First-principles data

Q: What does ωB97M-V//ωB97X-D3(BJ) give for gaseous Fe(CO)4(N2) (name: tetracarbonyl(dinitrogen)iron)?
A: The E(cation, optimized) − E(cation, neutral geometry) is -0.95 eV and the E<sub>anion</sub>(relaxed, weakly bound fragments) − E<sub>anion</sub>(neutral geometry) is -1.43 eV.

Q: What does DD-r²SCAN + one-dimensional multiphonon theory with HSE06 coupling give for Ca on Ga's site next to a vacancy of Ga in β-Ga2O3 [C2/m] (on the Ga site with 4 O neighbours at a mean 1.84 Å and the Ga site with 6 O neighbours at a mean 2.00 Å, net spin 2 μB at charge +2 and 1 μB at charge +1, in a metastable form at charge +2 and +1) (remark: one charge is never the lowest (negative U); the same atoms are lower as another defect; may be a broken-symmetry spin state; the host also self-traps holes; from an extrapolated curve; the repulsion is overstated; such values missed their lab check badly, and real capture can be far faster)?
A: The direct non-radiative multiphonon capture cross-section for holes at 300 K, defect initially in charge state +1 is 5.6e-20 cm².

Q: What does DFT-r2SCAN give for an O atom (bonded to 4 Zn; 3.92 Å from the defect) at interstitial H (charge -1; as a hydroxyl; nearest metals Zn at 2.5 Å, Zn at 2.5 Å, Zn at 3.3 Å, Zn at 3.4 Å and Zn at 3.6 Å) in amorphous Ga-Zn mixed oxide with a molar Ga-to-Zn ratio of 1:5 (remark: such values missed their lab check; a learned potential made the glass; it may ionize in a larger cell; metals trap two of the electrons, and in HSE06 such forms are almost never as stable as charge +1)?
A: The ¹⁷O C_Q is 1.75 MHz and the asymmetry parameter η of the electric field gradient tensor is 0.49.

Task: estimate the G0W0@ωB97X-D3(BJ)//ωB97X-D3(BJ) result for gaseous BCl(NH2)2 (name: diaminochloroborane) (remark: not checked against measurements).
Answer: binding energy of occupied level 10 counted down from the HOMO, degenerate levels counted once 24.9 eV, binding energy of occupied level 11 counted down from the HOMO, degenerate levels counted once 27.1 eV and binding energy of occupied level 12 counted down from the HOMO, degenerate levels counted once 28.0 eV

Q: What does PBE0-D3(BJ)/SMD//B3LYP-D4 give for the aqueous-phase reaction of OH⁻ with SiH<sub>2</sub>(SiH<sub>3</sub>)-SiH<sub>3</sub> (Si cluster model) that breaks the Si-Si bond (1 further explicit water, etchant at 1 mol/L, associative path) (remark: this method missed its lab check; the vibrations don't confirm a saddle; with so few waters the barrier may be far off)?
A: The Gibbs free energy of activation ΔG‡ at 25 °C for the greatest climb from the reactants or any previously reached minimum is 37.2 kJ/mol and the decadic logarithm of the Eyring–Polanyi rate per bond in s⁻¹ at 25 °C with etchant at 1 mol dm⁻³ is 6.3.

Q: What does r²SCAN+rVV10 give for the reaction Zn-O-H* + GaMe3 → Zn-O-GaMe2* + CH4 (next cycle's ligand exchange; following O-H* + ZnMe2 → O-ZnMe* + CH4 and then O-ZnMe* + H2O → O-Zn(OH)* + CH4; the grafted Zn is bonded to one O and one OH of the surface) on (101) surface of α-cristobalite SiO<sub>2</sub> with 4.9 Q³ silanols per nm² (1.63 nm² cell)?
A: The ZPE(TS) − ZPE(adsorbed reactants) is -0.11 eV, the ΔZPE‡ relative to the separated reactants is -0.05 eV, the zero-point vibrational energy (ZPVE) correction to the adsorption energy prior to reaction is 0.06 eV and the zero-point contribution to the reaction energy, with reactants and products each at infinite separation is 0.03 eV.

Task: estimate the DD-PBE0 on HSE06 geometries result for indium on the phosphorus site (In<sub>P</sub>) in zinc-blende InP [F-43m, No. 216] (charge -1, spin 1/2, about Cs symmetry, nucleus: In with 4 P at 2.55 to 2.56 Å, 6.51 Å from the atom with the most spin, mean of 2 alike).
Answer: Voronoi spin population of the atom 0.014 electrons

Task: estimate the rev-vdW-DF2 result for the reaction CH3CHNCH3* → CH3CNCH3* + H* on Al/Cu-terminated θ-CuAl2(101) (remark: this method missed its lab check).
Answer: barrier height from the adsorbed reactant to the transition state 0.89 eV and transition-state level on the energy profile, with the gas-phase reactant as zero -0.47 eV

Q: What does rev-vdW-DF2 give for cyclo[CCH<sub>2</sub>CH<sub>2</sub>CHCHCH<sub>2</sub>CH<sub>2</sub>CH]* → cyclo[CCCH<sub>2</sub>CH<sub>2</sub>CHCHCH<sub>2</sub>CH<sub>2</sub>]* + H* on Ir(100) (remark: not checked against measurements)?
A: The reaction energy relative to isolated adsorbed species, without coadsorbate interactions is -0.80 eV.

Q: What does ωB97M-V/SMD//B3LYP-D4 give for the aqueous reaction of water with the ZnSe model cluster Zn(OH)(H<sub>2</sub>O)<sub>2</sub>-SeH that breaks the Zn–Se bond (3 further explicit waters, in pure water, hydrolysis) (remark: this method missed its lab check; the metal has fewer neighbors than in many solids, so may react far more easily than its film; the metal may hold too few waters; ωB97M-V's barriers on metals are below measured ones)?
A: The gas-phase electronic term ΔE‡_gas of the Gibbs energy of activation at 25 °C is 95.8 kJ/mol, the continuum solvation contribution to the Gibbs energy of activation at 25 °C is -43.2 kJ/mol, the zero-point vibrational energy (ZPVE) contribution to the Gibbs energy of activation at 25 °C is -3.2 kJ/mol, the thermal enthalpy component of the free energy barrier at 25 °C is -1.4 kJ/mol and the entropic barrier −TΔS‡ at 25 °C is 2.5 kJ/mol.

Q: What does LAK on r²SCAN geometries give for a Zn atom (bonded to 4 O; 2.73 Å from the defect) at interstitial H (charge -1; as H on metal; nearest metals Zn at 1.7 Å, In at 1.8 Å, Zn at 2.7 Å, Zn at 2.8 Å and Zn at 3.0 Å) in amorphous phase of In-Ga-Zn-O with 2:1:3 cation stoichiometry (remark: such values missed their lab check; a learned potential made the glass; usually not the lowest form at this charge; includes a lasting rearrangement of the glass)?
A: The electric quadrupole interaction constant C_Q(⁶⁷Zn) is 28.5 MHz.

Task: estimate the DD-r²SCAN result for chromium on the tin site (Cr<sub>Sn</sub>) in tetragonal rutile O<sub>2</sub>Sn (net spin 2 μB at charge +2 and 1 μB at charge +1) (remark: the spin is unsure).
Answer: offset ΔQ of the potential energy curve minima for charge states +2 and +1 3.48 amu^½ Å and max. atomic displacement, +2/+1 0.20 angstrom

Task: estimate the DFT-r2SCAN result for bulk GaN (P63mc) in which boron occupies 6.25% of the gallium positions (impurity density 2.7×10²¹ cm⁻³) (periodic array of neutral dopants, at the undoped r2SCAN lattice, no spin-orbit coupling) (remark: not checked against measurements).
Answer: calculated band gap of the pristine host 2.327 eV and calculated doped-supercell band gap (filled to empty bands, sampled k-points) 2.184 eV

Q: What does DFT-HSE06 give for a Si vacancy near the SiO<sub>2</sub>/Si<sub>0.75</sub>Ge<sub>0.25</sub>(110) interface (Si<sub>0.75</sub>Ge<sub>0.25</sub> strained to Si) (2.9 Å into the Si0.75Ge0.25 from interface 1, at a site bonded to 2 Ge + 2 Si) (remark: one site in one model; a metastable level; includes a wider rearrangement of the stack; the carrier is trapped on other atoms nearby; its rebonding leaves an atom further out short of a bond; not converged with the cell's size; this method missed its lab check; includes rebonding)?
A: The vertical trap level above E<sub>V</sub> of Si<sub>0.75</sub>Ge<sub>0.25</sub>, charge state -1 → 0 is 0.45 eV, the structural relaxation energy after vertical charging, q = -1 to q = 0 is 0.34 eV and the total mass-weighted displacement, 0/-1 is 18.8 amu^½ Å.

Task: estimate the DFT-HSE06 result for zinc interstitial near the heterointerface of an amorphous Al<sub>2</sub>O<sub>3</sub> film on amorphous InGa<sub>3</sub>Zn<sub>2</sub>O<sub>8</sub> (0.7 Å into the amorphous InGa3Zn2O8 from interface 2, bonded to 4 O at charge +2) (remark: one site in one model; shallow levels aren't counted; includes a wider rearrangement of the stack).
Answer: thermodynamically stable charge state for all Fermi levels in the gap of amorphous InGa<sub>3</sub>Zn<sub>2</sub>O<sub>8</sub> 2 e

Q: What does rev-vdW-DF2 on r²SCAN+rVV10 geometries give for one Si atom on free-standing monolayer h-BN with a single B vacancy whose 3 rim atoms are replaced by O (remark: r2SCAN+rVV10 missed the one such barrier measured; bonds of the sheet break open; the atom probably desorbs more easily than it passes; partly strain, at r2SCAN+rVV10's lattice constant)?
A: The penetration barrier through the sheet from the landing site is 2.04 eV.

Task: estimate the LAK on r²SCAN geometries result for an O atom (neighbours Ga at 1.87 Å (which has 4 O), Ga at 1.91 Å (4 O), Ga at 2.01 Å (5 O), Zn at 2.37 Å (4 O); 2.94 Å from the defect) at an O vacancy (charge 0; the missing O was bonded to 1 Ga and 2 Zn; nearest metals Ga at 1.5 Å, Zn at 1.5 Å, Zn at 1.9 Å, Ga at 3.0 Å and Zn at 3.3 Å) in amorphous Ga-Zn mixed oxide with a molar Ga-to-Zn ratio of 1:2 (remark: such values missed their lab check; a learned potential made the glass).
Answer: ¹⁷O C_Q 2.34 MHz and asymmetry parameter η of the electric field gradient tensor 0.54

Q: What does RPBE give for an In dangling bond (backed by two As and two O) near the interface of Al2O3 on In-terminated InAs(001) (1.0 Å into the InAs from interface 1, the upper cation-terminated (001) face of InAs against Al2O3, total charge 0, reaction: In-H → bare In + H in a nearby bond) (remark: one path at one site in one model; the bonds that change differ from those named; not checked against measurements)?
A: The reaction energy ΔE<sub>r</sub> (E<sub>FS</sub> − E<sub>IS</sub>) is -0.05 eV.

Task: estimate the CCSD(T)//ωB97X-D3(BJ) result for the bimolecular gas-phase exchange SiCl<sub>3</sub>CH<sub>3</sub> + Al(CH<sub>3</sub>)<sub>3</sub> → SiCl<sub>2</sub>(CH<sub>3</sub>)<sub>2</sub> + Al(CH<sub>3</sub>)<sub>2</sub>Cl (remark: not checked against measurements).
Answer: reaction enthalpy ΔH<sub>r</sub> (298 K) -90.4 kJ/mol

Task: estimate the r²SCAN+rVV10//rev-vdW-DF2 result for the reaction SiI2CH3* → SiICH3* + I* on Mo/Si-terminated tetragonal MoSi2(110) (remark: the same calculation in rev-vdW-DF2 missed its lab check; further bonds break past the saddle; the top lies below the separated reactants or products).
Answer: barrier height from the adsorbed reactant to the transition state 0.15 eV

Q: What does DFT-r2SCAN give for Hf on Ti's site in amorphous TiB2 (mean over sites) (remark: not checked against measurements; a learned potential made the glass)?
A: The substitution energy relative to bulk Hf and bulk Ti is 0.39 eV.

Task: estimate the RPBE//r²SCAN+rVV10 result for the etch step (*N)SiF3 + HF(g) + H2O(g) → *NH + H2O(g) + SiF4(g) (HF breaking the last Si-N back bond, with H2O as the proton's relay; once the site has reacted with 2 HF; the site also has a dative bond to *NH2) on β-Si<sub>3</sub>N<sub>4</sub>(10-10) (NH<sub>2</sub>: 4.5 nm⁻², NH: 4.5 nm⁻²) (1.32 nm² cell) (remark: not checked against measurements).
Answer: E(slab with both reactants co-adsorbed) − E(slab) − ΣE(isolated molecules) -0.71 eV, ΔE (separated reactants → separated products) -1.07 eV, energy of the adsorbed products relative to the separated reactants -1.31 eV and E<sub>des</sub> (both gaseous products together) 0.24 eV

Task: estimate the DFT-HSE06 result for Al on B's site next to B on N's site in h-BN [P63/mmc] (at the measured lattice, charge +1, spin 1/2, about Cs symmetry, nucleus: N with 3 B at 1.45 to 1.47 Å, 2.41 Å from the atom with the most spin, mean of 2 alike).
Answer: a<sub>iso</sub>(¹⁴N) 2.05 MHz, ¹⁴N anisotropic hyperfine constant b (A∥ = a + 2b) 1.78 MHz, e²Qq/h (¹⁴N) -0.40 MHz, η<sub>Q</sub> 0.76, Voronoi spin population of the atom 0.029 electrons and net s-electron spin within the atom's projector augmented-wave sphere 0.001 electrons

Q: What does PBEsol on r²SCAN geometries give for an extra Co atom in amorphous SiOₓ with x = 1.75 (charge +1, Fermi level at mid-gap, mean over cells' lowest sites) (remark: not checked against measurements; the glass is a bond-switching model)?
A: The insertion energy relative to bulk Co is 4.07 eV and the solution energy (atomic Co reference) is -1.75 eV.